DFT results

tetragonal HfRuIrSi2 (I-4m2, tetragonal); DFT-HSE06; V/N: 15 Å³ per atom